Simulation summary

* Ti8AgAuGa6 [I4/mmm, No. 139]: DFT-r2SCAN energy of formation -0.5 eV/atom
* NbMoS4 [R3m]: rev-vdW-DF2 volume 18 Å³/atom
* GaBiS2 [C2/c, No. 15]: DFT-r2SCAN density of states within about 0.4 eV of the Fermi level 0.101 states/eV per atom
* VCrO2 [R-3m]: DFT-r2SCAN (remark: not the ground state; doubtful: it relaxed to a cell whose proportions differ from the given one's by over 8%) energy of formation -1.9 eV/atom